## RbK2ReO4 (space group #82), +0.8% biaxial strain in the (001) plane
r²SCAN+rVV10 results
energy relative to the unstrained cell: 0.624 meV/atom
mean in-plane stress, positive in tension: 0.708 GPa